Simulation summary

monoclinic HfO2 (P21/c), niobium–fluorine complex (Nb_Hf–F_i), charge +1, spin 1/2, about C1 symmetry, nucleus: Nb with 7 O at 1.90 to 2.28 Å, part of the defect, 3.88 Å from the atom with the most spin by DD-PBE0 on HSE06 geometries (remark: not checked against measurements) => ⁹³Nb quadrupole coupling constant e²Qq/h -74.7 MHz
tetragonal rutile SnO2, gallium–niobium complex (GaSn–NbSn), charge +1, spin 1/2, about Cs symmetry, nucleus: Nb with 6 O at 1.86 to 2.09 Å, part of the defect, 4.81 Å from the atom with the most spin by PBEsol on HSE06 geometries (remark: not checked against measurements) => ⁹³Nb quadrupole coupling constant e²Qq/h 47.4 MHz